First-principles data

At the RPBE level, the MnP-type nickel monosilicide(0 0 1) surface (5.5-Å-thick slab) (remark: doubtful: it includes the strain energy of another functional's geometry) shows a surface formation energy of 1.90 J m-2.